Simulation summary

At the SevenNet-0+D3(BJ) (machine-learned potential) level, Hg substituting for Zn in ZnCd3Se4 [P-43m] (1 in 4) shows a substitution energy of 0.98 eV. At the MACE-MPA-0 (machine-learned potential) level, manganese at the palladium position in In2AuPd [P4/mmm, tetragonal] (1 in 8) shows a substitution energy of 1.51 eV. According to optB88-vdW, germanium at the aluminum position in NiAs-type AlP (1 in 36) (remark: doubtful: it includes the strain energy of another functional's geometry) has a substitution energy of 1.40 eV. According to r²SCAN+rVV10, Sb substituting for P (next to 1 Al and 3 Ga) in Ga6AlP2As5 [Cm] (1 in 6) has a substitution energy of 0.94 eV.